[TASK] an As vacancy with added H near the interface of Al2O3 on In-terminated InAs(001), 2.0 Å into the InAs from interface 1, the upper cation-terminated (001) face of InAs against Al2O3 (remark: one site in one model; one charge is only metastable; the passivant doesn't stay bonded at the defect; includes a wider rearrangement of the stack; its depth differs with its charge; the same calculation in HSE06 missed its lab check): Fermi level position above the InAs VBM where the stable charge state changes between -1 and -2 = -0.34 eV